[HSE06 on r²SCAN geometries] low-density a-InGaZnO₄ (ρ = 5.53 g/cm³), Zn atom (bonded to 5 O; to 4 O without the defect; 2.41 Å from the defect) at interstitial H (charge -1; as a hydroxyl; nearest metals Zn at 2.4 Å, Ga at 2.5 Å, In at 2.5 Å, In at 2.8 Å and Ga at 3.2 Å) (remark: such values missed their lab check; a learned potential made the glass; metals trap two of the electrons, and in HSE06 such forms are almost never as stable as charge +1; includes a lasting rearrangement of the glass): ⁶⁷Zn quadrupole coupling constant (C_Q) = -18.6 MHz